Calculated properties

Formula, Space group, System, Method, Remark, Maximum host-atom displacement Δr_max [Å]
TiPt, P4/mmm, "neutral oxygen interstitial defect (O(i)), 32-atom supercell", r²SCAN, -, 0.297
KB2SbO6, R-3, "neutral Cu interstitial, 40-atom cell", r²SCAN, -, 0.383
Y2Nb2C3, P-1, "neutral carbon vacancy (VC) (next to 2 Nb), 35-atom supercell", r²SCAN, -, 0.145
Mo6MnTe6, C2/m, "neutral oxygen interstitial defect (O(i)), 26-atom supercell", r²SCAN+rVV10, not the ground state, 0.469
La2Pd5P2, P4/mmm, "neutral carbon interstitial defect (C(i)), 36-atom supercell", r²SCAN, -, 0.497
vacancy-ordered double perovskite Rb2TiBr6, -, "neutral interstitial bromine (Br(i)), 36-atom supercell", r²SCAN, -, 1.880
Pb2SSe, Pmmm, "neutral interstitial sulfur (S(i)), 24-atom supercell", r²SCAN, -, 0.973
Sr2PdAg, P21/m, "neutral Ag vacancy, 32-atom cell", r²SCAN, -, 0.130
SrCa2CuF8, P-1, "neutral interstitial copper (Cu(i)), 36-atom supercell", r²SCAN, -, 1.185
CaMg8Rh4, C2/m, "neutral boron interstitial defect (B(i)), 26-atom supercell", r²SCAN, -, 0.508
CdSnCl6, R-3, "neutral Cd interstitial, 32-atom cell", r²SCAN, -, 0.622
Ti4SnN2O, P-6m2, "neutral interstitial nitrogen (N(i)), 32-atom supercell", r²SCAN, -, 0.245
In6GaAlN8, Pm, "neutral interstitial nitrogen (N(i)), 32-atom supercell", r²SCAN, -, 0.711
Ag5Cu4, P-3m1, "neutral nitrogen interstitial defect (N(i)), 36-atom supercell", r²SCAN, -, 0.137
Ba2Sc2O5, Ima2, "neutral Cu interstitial, 36-atom cell", r²SCAN, -, 0.288
Ba3InSe4Cl, I4/mcm, "neutral interstitial indium (In(i)), 36-atom supercell", r²SCAN, -, 3.363
MnRu2As, Fm-3m, "neutral hydrogen interstitial defect (H(i)), 32-atom supercell", r²SCAN, -, 0.151
Y2Pt6P, C2/m, "neutral Pt vacancy (next to 1 P), 36-atom cell", r²SCAN, -, 0.121
CoPd5As, P4/mmm, "neutral interstitial arsenic (As(i)), 28-atom supercell", PBEsol, -, 2.193
Ca4PAsBr2, P2/m, "neutral He interstitial, 32-atom cell", r²SCAN, -, 0.288
Cs2MoBr6, Fm-3m, "neutral He interstitial, 36-atom cell", r²SCAN, -, 0.017
Rh9Co2Zn, P4/mmm, "neutral oxygen interstitial defect (O(i)), 48-atom supercell", r²SCAN, -, 0.206
Sr2NbO4, I4/mmm, "neutral oxygen vacancy (VO) (next to 1 Nb), 35-atom supercell", r²SCAN, -, 0.171
Ra2AsI, R-3m, "neutral interstitial iodine (I(i)), 28-atom supercell", r²SCAN, -, 0.657